Calculations on Na6HfF12 [P-1] with r2SCAN yield a magnetic moment per atom of 0.00 μ_B/atom.
With r2SCAN, we obtain for Li2NpN2 [P-3m1] a magnetic moment per atom of 0.00 μ_B/atom.
Calculations on ordered Rb0.5K0.5F3 [C2/m] with r2SCAN yield a magnetic moment per atom of 0.00 μ_B/atom.
Calculations on Ti5Ni4Zn [P4/mmm] with r2SCAN yield a magnetic moment per atom of 0.00 μ_B/atom.
With r2SCAN+U, we obtain for Mn2Si2O7 [Cmcm] a magnetic moment per atom of 0.00 μ_B/atom.
Calculations on Rb2NpCl2F4 [C2/m] with r2SCAN+rVV10 yield a magnetic moment per atom of 0.33 μ_B/atom.
With r2SCAN+U, we obtain for Tl2CrF6 [P-3m1] a magnetic moment per atom of 0.00 μ_B/atom.
In experiments on NaMnCrF6 (phase not stated), the saturation moment per atom is 0.67 μB (4.2 K). With r2SCAN+U, we obtain for NaMnCrF6 [P321] a magnetic moment per atom of 0.67 μ_B/atom.
Calculations on V2FeNi [P4/mmm] with r2SCAN yield a magnetic moment per atom of 0.42 μ_B/atom.
With r2SCAN, we obtain for V2CrCoIr2Al2 [P-4m2] a magnetic moment per atom of 0.12 μ_B/atom.
Calculations on Ba2RhPd4Sb3 [P-4m2] with r2SCAN yield a magnetic moment per atom of 0.11 μ_B/atom.
Calculations on Np2ClF5 [Immm] with r2SCAN yield a magnetic moment per atom of 0.00 μ_B/atom.